DFT results

When rhombohedral Pt4PdSe8 [No. 166] is calculated with DFT-r2SCAN, the interband imaginary permittivity ε″ at 0.5 eV is 18, the interband imaginary permittivity ε″ at 0.75 eV is 27, the interband imaginary permittivity ε″ at 1 eV is 22, the interband imaginary permittivity ε″ at 1.25 eV is 14, the interband imaginary permittivity ε″ at 1.5 eV is 17 and the interband imaginary permittivity ε″ at 2 eV is 16.
We ran r²SCAN+U on monoclinic CoBaNaF6 [No. 14] and found that its Ba 5p orbital occupancy per atom is 5.9, its DOS-weighted average of E − E_VBM over occupied Ba 5p states is -8.92 eV, its Co 3d orbital occupancy per atom is 6.6, its DOS-weighted average of E − E_VBM over occupied Co 3d states is -4.14 eV, its F 2p orbital occupancy per atom is 5.7 and its DOS-weighted average of E − E_VBM over occupied F 2p states is -1.86 eV.
When hexagonal InHgNa [No. 187] is calculated with DFT-r2SCAN, the reflectivity (450 nm) is 58 %, the reflectivity (550 nm) is 81 %, the reflectivity (633 nm) is 81 % and the reflectivity (650 nm) is 81 %.
We ran DFT-r2SCAN on monoclinic IrSc3C4 [No. 12] and found that its interband imaginary permittivity ε″ at 0.5 eV is 9.1, its interband imaginary permittivity ε″ at 0.75 eV is 17, its interband imaginary permittivity ε″ at 1 eV is 21, its interband imaginary permittivity ε″ at 1.25 eV is 18, its interband imaginary permittivity ε″ at 1.5 eV is 16 and its interband imaginary permittivity ε″ at 2 eV is 12.